Calculated properties

* HfZrSSe3 in Cm, sheet, 2 layers: DFT-LDA ionisation energy 5.89 eV